CaZn2In in Pmma, (101) surface, ending in half a plane of Zn over In by r2SCAN -> work function φ 4.1 eV